First-principles data

| Crystal | System | Theory | Remark | EB(Zn 2p3/2) − EB(substrate Zn 2p3/2) [eV] |
|---|---|---|---|---|
| amorphous InGaZnO4 with 6.9 OH per nm² | Zn atom (bonded to 2 O of the surface) of the adsorbed product of the step O-H* + O-ZnEt* → (O)2Zn* + C2H6 (earlier: ZnEt2 binds at O-H and loses Et as C2H6), coverage 0.86 per nm² | PBEsol ΔSCF on r2SCAN+rVV10 geometries | its lab check passed, but had no case like this; one small patch, and a learned potential made the glass; the surface is metastable, as it has a lower form; the product may have lower forms | 1.75 |